Calculated properties

| compound | case | method | remark | ⁷¹Ga C_Q [MHz] | quadrupolar asymmetry |
|---|---|---|---|---|---|
| amorphous oxide of Ga and Zn in the atomic ratio 5:1 | Ga atom (with a share of the trapped electrons; neighbours O at 1.80, 1.90 and 1.96 Å; nearest metal Ga at 2.35 Å; 1.77 Å from the defect) at an O vacancy holding one H (charge -1; as H on metal; the missing O was bonded to 3 Ga; nearest metals Ga at 1.8 Å, Ga at 1.8 Å, Ga at 1.9 Å, Zn at 3.6 Å and Ga at 3.6 Å) | DFT (r2SCAN) | such values missed their lab check; a learned potential made the glass; metals trap two of the electrons | -27.5 | 0.58 |